DFT-PBEsol run on Ni-Cu-Al compound NiCu2Al (F-43m), (110) face, 6.0 Å film finished: average distance from each atom to its closest neighbor = 2.432 Å, z_max − z_min of the slab's atomic positions = 4.179 Å, minimum interatomic distance = 2.387 Å
DFT-PBE run on W-Cr compound W6Cr7 (R-3m), (10-11) face, 4.1 Å film (remark: doubtful) finished: average distance from each atom to its closest neighbor = 2.393 Å, z_max − z_min of the slab's atomic positions = 3.125 Å, minimum interatomic distance = 2.219 Å
DFT-PBE run on vanadium cobalt silicide (VCoSi), slab cut parallel to the (110) plane, about 12 Å thick (on the ordered crystal's own axes), with Ti for the outermost Si finished: average distance from each atom to its closest neighbor = 2.317 Å, vertical height h between the lowest and highest atoms = 10.32 Å, shortest interatomic distance between a substituted site and the remainder of the film = 2.388 Å
PBE+D3(BJ) run on BiSbS3 (R3m), atomically thin sheet, 3 layers finished: average distance from each atom to its closest neighbor = 2.736 Å, vertical height h between the lowest and highest atoms = 24.87 Å, average layer spacing d_avg = 9.153 Å
DFT (r2SCAN) run on In4P3As (010) surface (Cm), 8.4 Å film finished: average distance from each atom to its closest neighbor = 2.532 Å, z_max − z_min of the slab's atomic positions = 7.017 Å, minimum interatomic distance = 2.492 Å
DFT-PBEsol run on barium cadmium antimonide (BaCd2Sb2) (P-3m1), (10-11) face, 7.3 Å film finished: average distance from each atom to its closest neighbor = 2.920 Å, z_max − z_min of the slab's atomic positions = 4.487 Å, minimum interatomic distance = 2.765 Å
DFT-PBEsol run on hcp Fe (P63/mmc), (11-20) surface, 4.9 Å film (remark: doubtful) finished: average distance from each atom to its closest neighbor = 2.273 Å, z_max − z_min of the slab's atomic positions = 3.388 Å, minimum interatomic distance = 2.256 Å
PBE+D3(BJ) run on W5S6Se4 (Cm), atomically thin sheet, 1 layer finished: average distance from each atom to its closest neighbor = 2.440 Å, vertical height h between the lowest and highest atoms = 3.596 Å, cell length a = 3.210 Å, b-axis lattice constant = 27.75 Å
DFT-PBEsol run on L12-ordered Au3Cu (111) surface, 6.9 Å film finished: average distance from each atom to its closest neighbor = 2.749 Å, z_max − z_min of the slab's atomic positions = 4.646 Å, minimum interatomic distance = 2.711 Å
DFT (r2SCAN) run on In (I4/mmm), (001) surface, 15.7 Å film finished: average distance from each atom to its closest neighbor = 3.282 Å, z_max − z_min of the slab's atomic positions = 13.52 Å, minimum interatomic distance = 3.270 Å
DFT-PBE run on rocksalt silicon carbide (001) surface, 4.1 Å film finished: average distance from each atom to its closest neighbor = 2.010 Å, z_max − z_min of the slab's atomic positions = 2.118 Å, minimum interatomic distance = 2.010 Å
DFT-PBEsol run on fluorite-type Al2Cu (110) surface (Fm-3m), 8.1 Å film finished: average distance from each atom to its closest neighbor = 2.476 Å, z_max − z_min of the slab's atomic positions = 6.084 Å, minimum interatomic distance = 2.471 Å
DFT-PBEsol run on MoP (P-6m2), (11-20) surface, 8.0 Å film finished: average distance from each atom to its closest neighbor = 2.399 Å, z_max − z_min of the slab's atomic positions = 6.652 Å, minimum interatomic distance = 2.368 Å
DFT-PBEsol run on Rh-Pd compound RhPd (R-3m), (10-11) face, 4.7 Å film finished: average distance from each atom to its closest neighbor = 2.594 Å, z_max − z_min of the slab's atomic positions = 3.785 Å, minimum interatomic distance = 2.552 Å
DFT-PBE run on cadmium manganese telluride (CdMnTe2) (P-3m1), (11-20) face, 4.2 Å film finished: average distance from each atom to its closest neighbor = 2.875 Å, z_max − z_min of the slab's atomic positions = 2.898 Å, minimum interatomic distance = 2.844 Å
DFT-PBE run on Ta-Mo compound TaMo5 (Cmmm), (010) face, 20.2 Å film finished: average distance from each atom to its closest neighbor = 2.717 Å, z_max − z_min of the slab's atomic positions = 18.00 Å, minimum interatomic distance = 2.651 Å
DFT-PBE run on SiGeO4 (C2221) (remark: doubtful) finished: average distance from each atom to its closest neighbor = 1.655 Å, mean interatomic distance between germanium and its 4 nearest neighbouring atoms = 1.754 Å
DFT-PBEsol run on rutile-type ruthenium dioxide (100) surface, 6.7 Å film finished: average distance from each atom to its closest neighbor = 1.907 Å, z_max − z_min of the slab's atomic positions = 6.363 Å, minimum interatomic distance = 1.893 Å
DFT (LDA) run on rutile TiO2 (P42/mnm), (110) surface, 6.4 Å film finished: average distance from each atom to its closest neighbor = 1.831 Å, z_max − z_min of the slab's atomic positions = 5.912 Å, minimum interatomic distance = 1.755 Å
DFT-PBE run on hafnium vanadium silicide (HfVSi4) (Amm2), (010) face, 7.1 Å film finished: average distance from each atom to its closest neighbor = 2.481 Å, z_max − z_min of the slab's atomic positions = 6.032 Å, minimum interatomic distance = 2.364 Å
DFT-PBE run on NiAl3 (R-3m), (11-20) surface, 5.7 Å film finished: average distance from each atom to its closest neighbor = 2.481 Å, z_max − z_min of the slab's atomic positions = 4.362 Å, minimum interatomic distance = 2.336 Å
DFT-PBEsol run on orthorhombic chromium monoboride (001) surface, 8.7 Å film finished: average distance from each atom to its closest neighbor = 1.936 Å, z_max − z_min of the slab's atomic positions = 7.250 Å, minimum interatomic distance = 1.743 Å
DFT-PBEsol run on InAlPAs (Cc), (010) surface, 8.2 Å film finished: average distance from each atom to its closest neighbor = 2.421 Å, z_max − z_min of the slab's atomic positions = 6.817 Å, minimum interatomic distance = 2.335 Å
DFT (r2SCAN) run on MgSb2O6 (P42/mnm), (100) surface, 7.0 Å film finished: average distance from each atom to its closest neighbor = 1.944 Å, z_max − z_min of the slab's atomic positions = 6.859 Å, minimum interatomic distance = 1.854 Å
DFT-PBE run on TaSiC2 (R3m), (11-20) surface, 9.6 Å film finished: average distance from each atom to its closest neighbor = 1.916 Å, z_max − z_min of the slab's atomic positions = 8.213 Å, minimum interatomic distance = 1.810 Å
r2SCAN+D3(BJ) run on α-silver(II) fluoride (Pbca), atomically thin sheet, 2 layers finished: average distance from each atom to its closest neighbor = 2.062 Å, vertical height h between the lowest and highest atoms = 4.277 Å, average layer spacing d_avg = 2.882 Å
DFT-PBEsol run on ruthenium nickel germanide (RuNiGe2) (P21/m), (001) face, 12.6 Å film finished: average distance from each atom to its closest neighbor = 2.372 Å, z_max − z_min of the slab's atomic positions = 11.64 Å, minimum interatomic distance = 2.326 Å
DFT-PBE run on vanadium tantalum carbide (VTaC2) (P4/mmm), (110) face, 8.7 Å film finished: average distance from each atom to its closest neighbor = 2.076 Å, z_max − z_min of the slab's atomic positions = 6.641 Å, minimum interatomic distance = 1.939 Å
rev-vdW-DF2 run on orthorhombic germanium monosulfide, atomically thin sheet, 5 layers finished: average distance from each atom to its closest neighbor = 2.451 Å, vertical height h between the lowest and highest atoms = 23.72 Å, average layer spacing d_avg = 5.274 Å
DFT-PBEsol run on chromium selenide (Cr3Se4) (C2/m), (001) face, 11.2 Å film finished: average distance from each atom to its closest neighbor = 2.435 Å, z_max − z_min of the slab's atomic positions = 10.44 Å, minimum interatomic distance = 2.344 Å
DFT-PBEsol run on gallium aluminum nitride (GaAlN2) (P4/mmm), (110) face, 12.4 Å film finished: average distance from each atom to its closest neighbor = 2.049 Å, z_max − z_min of the slab's atomic positions = 10.49 Å, minimum interatomic distance = 1.988 Å
DFT-PBE run on titanium vanadium silicide (TiV4Si3) (I4/mcm), (101) face, 8.5 Å film finished: average distance from each atom to its closest neighbor = 2.459 Å, z_max − z_min of the slab's atomic positions = 6.842 Å, minimum interatomic distance = 2.391 Å